According to WC, the point defect Hf(Mo) (site 4 of 4) in intermetallic TiTa3Mo4 [Cmm2, No. 35] (6.25% Hf doping) has a density of states within about 0.4 eV of the Fermi level of 0.913 states/eV per atom. According to PBE+D4, a freestanding sheet of BiCGaS [R3m, No. 160] (3 ML) (remark: doubtful) has an ionization potential of 6.23 eV. At the SevenNet-l3i5 (machine-learned potential) level, the (001) surface of MoSi2-type Hf2Cu [I4/mmm] (5.6 Å film) shows a surface energy of 1.79 J/m². At the PBE level, the GeNiPdSi (110) surface [Pmm2, No. 25] (thickness t = 4.7 Å) shows a mean distance to the nearest neighbour of 2.368 Å, a distance between the film's outermost nuclei of 2.689 Å and a shortest distance between two atoms of 2.268 Å. According to PBEsol, a neutral Zr vacancy (site 1 of 2) in Hf2Zr3N5 [C2/m] (30-atom cell) has a density of states within about 0.4 eV of the Fermi level of 0.256 states/eV per atom. According to PBE, the tetragonal GeO2 (110) surface (thickness t = 9.5 Å) has an electron affinity of 6.43 eV. According to WC, the (100) surface plane of LiCuO2 (lithium copper oxide) [C2/m, No. 12] (thickness t = 7.5 Å) (remark: doubtful: the gap is so narrow that the bands may be crossed or inverted) has a calculated band gap of 0.06 eV. According to PBEsol, ZrGe (zirconium germanide) [P63/mmc, No. 194] has a lattice constant a of 3.758 Å, a lattice constant c of 6.793 Å, a density of 6.551 g/cm³, a mean distance to the nearest neighbour of 2.755 Å and a shortest distance between two atoms of 2.755 Å. At the PBE level, the (11-20) surface plane of Mg2BeCd2Te5 (magnesium beryllium cadmium telluride) [R3m, No. 160] (thickness t = 6.8 Å) shows a mean distance to the nearest neighbour of 2.681 Å, a distance between the film's outermost nuclei of 5.120 Å and a shortest distance between two atoms of 2.387 Å. At the PBEsol level, Ta3Pb [Pm-3n] shows a density of 16.63 g/cm³, a mean distance to the nearest neighbour of 2.734 Å, a lattice constant a of 5.311 Å and a mean distance from Pb to its 12 nearest neighbours of 2.969 Å. According to r2SCAN, the (010) surface of Ni3In2Sb2 [Cm] (8.1 Å film) (remark: doubtful: it includes the strain energy of another functional's geometry) has a surface energy of 1.02 J/m². At the PBEsol level, the neutral point defect Va(Ga) (site 3 of 3) in Ga5AlSb6 (gallium aluminum antimonide) [P2, No. 3] (pure-element reservoirs, 24-atom supercell) (remark: doubtful: it includes the strain energy of another functional's geometry) shows a formation energy of 2.13 eV. According to PBEsol+D3, AlAs4In4Sb [I-4, No. 82] has a formation energy of -0.22 eV per atom. At the PBEsol level, the point defect Te(Se) (site 2 of 4) in RbKSe3 (rubidium potassium selenide) [P1, No. 1] (sublattice concentration 1/18) shows a substitution energy of 0.40 eV. At the SCAN level, the (11-20) surface of Ga2AlAs3 [P3m1] (10.2 Å film) shows an electron affinity of 4.24 eV. According to PBE+D3(BJ), a neutral O interstitial in trigonal Te [P3221] (under +1% of biaxial strain in the (0001) plane, 27-atom cell) has a calculated gap between filled and empty levels of 0.100 eV. According to PBEsol, Br7Cl2Cs3P2 [Cm, No. 8] has a formation energy of -1.20 eV per atom. At the PBEsol level, the neutral point defect O(i) in ZnO (zinc oxide) [Imm2, No. 44] (32-atom supercell at -4.5% (110) epitaxial strain) shows a calculated widest gap near the Fermi level of 0.819 eV and a calculated gap between filled and empty levels of 0.819 eV. Experiment gives undoped ZnO (P63mc) a band gap of 3.2 eV (bulk). At the PET-OMAD-S+D3(BJ) (machine-learned potential) level, Al7GaS2Se3Te3 [Pm, No. 6] shows a volume of 24.5 Å³ per atom. At the PBEsol level, the (010) surface plane of NaCoO2 (sodium cobalt oxide) [Pmmn, No. 59] (thickness t = 8.6 Å) shows a work function of 3.37 eV. According to HSE06@PBE, the Ge2Si (100) surface [C2/m, No. 12] (18.0 Å layer with hydrogen surface passivation) has an ionization potential of 4.68 eV. At the PBEsol level, the (010) surface plane of In2GaSb3 (indium gallium antimonide) [Imm2, No. 44] (thickness t = 6.8 Å) shows a surface energy of 0.51 J/m². According to MACE-MPA-0+D3(BJ) (machine-learned potential), ordered Mg0.8Zn0.2O [I4/mmm, No. 139] (remark: without LO-TO splitting) has a highest zone-center phonon frequency of 577 cm⁻¹. According to PBE, the neutral point defect Va(S) (site 2 of 2) in KS (potassium sulfide) [P-62m, No. 189] (36-site supercell, μ_S at the S-rich limit) has a formation energy of 1.05 eV.